DFT results

Within r²SCAN, LiMoOsAl in No. 216 ((001)-plane biaxial strain: +2.4%, cell clamped out of plane) (remark: without LO-TO splitting) is found to have an ω_max(Γ) of 450 cm⁻¹.

Measurements on AlAsO4 (P3121) find a formation enthalpy of -2.4721 eV/atom (298.15 K). aluminum arsenate (AlAsO₄) in No. 65 was studied in r²SCAN, where its E_form equals -2.23 eV atom⁻¹.

Within DD-RSH-CAM, LiIrSe₂ in No. 164 is found to have a calculated E_g of 1.62 eV.

Within HSE, lithium zinc phosphate (LiZnPO₄) in No. 82 (+1% strain applied along the [100] axis) is found to have a calculated E_g of 6.22 eV.

nickel tantalate (NiTa₂O₆) in No. 12 was studied in r²SCAN, where its θ_D from elastic constants equals 377.9 K.

InGa₆As₇ in No. 160 was studied in PET-OMAD-S (machine-learned potential), where its frequency of the lowest Γ-point optical mode (negative values denote imaginary frequencies) equals 29.16 cm⁻¹, its average lattice thermal conductivity at 300 K equals 15.65 W m⁻¹ K⁻¹, its κ_ph(300 K) perpendicular to the c axis equals 17.27 W m⁻¹ K⁻¹, its c-axis lattice thermal conductivity at 300 K equals 12.41 W m⁻¹ K⁻¹ and its mean κ_lat of the monoisotopic crystal at T = 300 K equals 15.81 W m⁻¹ K⁻¹.

Within MS1, BeMgZn₂S₄ in No. 111 ((100) plane strained biaxially by -1.5%) is found to have a strain energy of 3.145 meV/atom and a direction-averaged in-plane stress σ_ip (positive for tension) of -1.639 GPa.

Within HSE, HfNiCu in No. 107 (remark: doubtful: the k-mesh, or the interpolation on it, may be too coarse) is found to have a density of electronic states g(E) within roughly 0.2 eV on either side of the Fermi level of 0.290 states/eV per atom and a mean Fermi speed of 6.294 10⁵ m/s.

Within GW (G₀W₀@r2SCAN), Al4PAs3 in Pmm2 (-3% uniaxial strain along [001]) is found to have a calculated direct band gap of 1.996 eV.

Within HSE, LaScPt₂Ge₂ in No. 164 (remark: without LO-TO splitting) is found to have an ω_max(Γ) of 247 cm⁻¹.

Sr4BeCdP2As2 in Pm was studied in GGA-PBEsol, where its B_0 equals 37 GPa.

Within MS0, Hf2V3Pt in R-3m is found to have a calculated E_g of 0.00 eV.

Within r²SCAN, Na₂HgSe₂ in No. 139 ((001)-plane biaxial strain: +1.6%, cell clamped out of plane) (remark: without LO-TO splitting) is found to have an ω_max(Γ) of 256 cm⁻¹.

Within GGA-PBEsol, Tl₂Au₂Se₃S in No. 38 (uniaxial strain ∥ [010]: +2.4%, transverse dimensions constant) (remark: without LO-TO splitting) is found to have an ω_max(Γ) of 304 cm⁻¹.

Within HSE12, BaN2 in I4/mmm is found to have a density of electronic states g(E) within roughly 0.2 eV on either side of the Fermi level of 0.404 states/eV per atom and a mean Fermi speed of 7.192 10⁵ m/s.

Cu₂ZnTiS₄ in No. 121 was studied in PET-MAD-S 1.6 (machine-learned potential), where its Hill-averaged shear modulus G_H equals 21.21 GPa, its E_Hill equals 58.60 GPa, its second-order elastic constant C11 equals 100.1 GPa, its second-order elastic constant C12 equals 78.71 GPa, its second-order elastic constant C13 equals 71.86 GPa and its second-order elastic constant C33 equals 98.72 GPa.

Within LAK, Sr2Ca2Cd2As2SbP in Cm is found to have a harmonic mean of the directional hole effective masses of 0.311 m_0.

LaPt₄Pd in No. 216 was studied in r²SCAN, where its lattice parameter along the a axis equals 7.593 angstrom, its D_calc equals 15.56 g/cm^3 and its mean nearest-neighbour (NN) spacing equals 2.833 angstrom.

stannite copper zinc germanium sulfide in No. 121 was studied in PET-OMAD-S (machine-learned potential), where its mean atomic volume equals 18.2 Å³ per atom.

Within LAK, BaAuCdGe2 in I-4m2 is found to have a density of electronic states g(E) within roughly 0.2 eV on either side of the Fermi level of 0.266 states/eV per atom.

Within HSE, MgZn₃S₂Se₂ in No. 160 is found to have a calculated direct band gap of 2.575 eV.

Within r2SCAN+SOC, ScPdCuGe₂ in No. 119 is found to have a density of electronic states g(E) within roughly 0.2 eV on either side of the Fermi level of 0.337 states/eV per atom.

Within HSE, CaSiTeO₆ in No. 188 is found to have a calculated direct band gap of 5.644 eV.

Within SCAN, B2 PdAl in No. 221 is found to have a mean atomic volume of 13.9 Å³ per atom.